First-principles data

a-InGaZnO4 at a low density of 5.53 g/cm³, Zn atom (bonded to 4 O; 2.50 Å from the defect) at interstitial H (charge -1; as a hydroxyl; nearest metals Zn at 2.5 Å, Zn at 2.5 Å, In at 2.6 Å, Ga at 2.7 Å and Ga at 2.9 Å) by DFT (r2SCAN) (remark: such values missed their lab check; a learned potential made the glass; metals trap two of the electrons, and in HSE06 such forms are almost never as stable as charge +1) → nuclear quadrupole coupling constant C_Q of ⁶⁷Zn -14.8 MHz, EFG tensor asymmetry 0.43